DFT results

HSEsol run on Sr8Sb3As (Amm2) finished: energy of mixing ΔE_mix (reference states: Sr2Sb and Sr2As, both in space group I4/mmm) = 7.816 meV per atom